{"compound": "H-Si(111) surface with each top Si atom singly terminated", "system": "etch step (*Si)3SiBr + HBr(g) → (*Si)2SiBr2 + *SiH (HBr breaking the Si-Si back bond), 1.15 nm² surface cell", "method": "transition-state theory on rev-vdW-DF2//r²SCAN+rVV10", "remark": "r2SCAN+rVV10 missed its lab check on barriers; a higher saddle may lie on the way; a lower path may exist; other bonds change too", "log base 10 of the number of barrier crossings per second per open site from the gas at 25 °C and 1 Torr": -25.0, "log base 10 of the number of barrier crossings per second per open site from the gas at 250 °C and 1 Torr": -13.2, "log base 10 of the number of barrier crossings per second per open site from the gas at 600 °C and 1 Torr": -6.8, "log₁₀ of the surface reaction rate constant k (s⁻¹) from the adsorbed state at 25 °C": -18.5, "log₁₀ of the surface reaction rate constant k (s⁻¹) from the adsorbed state at 250 °C": -5.5}
{"compound": "SiO2(101) surface in the α-cristobalite phase with a silanol number of 4.9 OH/nm² (single silanols)", "system": "etch step (*O)SiF3 + H2S(g) → *OH + SiF3(SH)(g) (H2S breaking the last Si-O back bond; once the site has reacted with 2 HF), 1.63 nm² surface cell", "method": "transition-state theory on rev-vdW-DF2//r²SCAN+rVV10", "remark": "r2SCAN+rVV10 missed its lab check on barriers", "log base 10 of the number of barrier crossings per second per open site from the gas at 25 °C and 1 Torr": -20.4, "log base 10 of the number of barrier crossings per second per open site from the gas at 250 °C and 1 Torr": -11.1, "log base 10 of the number of barrier crossings per second per open site from the gas at 600 °C and 1 Torr": -5.9, "log₁₀ of the surface reaction rate constant k (s⁻¹) from the adsorbed state at 25 °C": -17.5, "log₁₀ of the surface reaction rate constant k (s⁻¹) from the adsorbed state at 250 °C": -5.2, "log₁₀ of the surface reaction rate constant k (s⁻¹) from the adsorbed state at 600 °C": 1.3}